Simulation summary

| Compound | System | Theory | Remark | Magnetic moment of the Co solute [μB] |
|---|---|---|---|---|
| Σ3 (111)[11̄0] symmetric tilt grain boundary of CsCl-structured NiAl with substitutional Co on Al sites | areal solute density 7.04 atoms/nm² | DFT (LDA) | - | 1.26 |
| Co at the symmetric Σ9 (114)[11̄0] tilt GB in Cu (fcc) | occupying Cu lattice sites, 3.69 solutes per nm² | DFT (LDA) | a lower structure may exist; the solute's site lies off the boundary plane | 1.49 |
| Co at the (112̄3)[11̄00] symmetric tilt boundary in hexagonal close-packed Ru | occupying Ru lattice sites, 3.63 solutes per nm² | DFT-PBEsol | the solute changed the boundary's structure; the functionals differ on the solute's moment | 0.96 |
| Co in fcc Rh (at the Σ5 (001) twist GB) | occupying Rh lattice sites, 2.77 solutes per nm² | DFT-PBEsol | - | 1.62 |
| Σ3 (112)[11̄0] symmetric tilt grain boundary of CsCl-structured RuAl with substitutional Co on Al sites | areal solute density 4.59 atoms/nm² | DFT (LDA) | - | 1.20 |